Calculations on an isolated slab with 6 metal-atom layers built from bulk P42/nmc ZrO<sub>2</sub> in the (101) orientation (hkl in the 3.6 × 3.6 × 5.2 Å cell setting, 2 H<sub>2</sub>O/45 Å² adsorbed on each face) with r2SCAN+rVV10 (remark: not checked against measurements) yield an in-plane surface stress τ in the direction of the 7.19 Å cell vector (positive in tension) of 2.92 N/m, a surface stress ⊥ 7.19 Å cell edge (+ tensile, − compressive) of 3.48 N/m and a surface shear stress magnitude along the 7.19 Å cell vector of 0.01 N/m.